First-principles data

1. monoclinic ZrO2(010) between TiN(001) electrodes with 5.5 more O per nm², Zr atom (bonded to 7 O at 2.08 to 2.34 Å; 2.6 Å from the defect's centre; 2.9 Å into the monoclinic ZrO2(010) from the electrode's outer plane) at interstitial H (2.0 Å into the monoclinic ZrO2(010) from the electrode's outer plane) in a stack: LAK ΔSCF on r2SCAN geometries (remark: atoms' shifts narrowly missed their lab check; one small model of the interface; a final state screened by an electron from the metal, up to 1 eV under the poorly screened one; the oxide's binding energies are probably too high) Zr 3d binding-energy shift from gaseous ZrF4 (Fermi-level reference for the solid, vacuum-level reference for the gas) -8.99 eV